Simulation summary

HISS gives $\mathrm{As_{O}}$ in monoclinic HfO$_2$ in #14 (O site surrounded by 3 Hf atoms averaging 2.08 Å away, m$_{tot}$(q = +3) = 0 μB, m$_{tot}$(q = +2) = 1 μB, q = +3 not in its ground-state configuration) (remark: it has rearranged away from the named sites; one charge is never the lowest (negative U)) a ΔQ (+3/+2) of 5.74 amu^½ Å and a maximum displacement of any atom between the q = +3 and q = +2 geometries of 0.51 Å.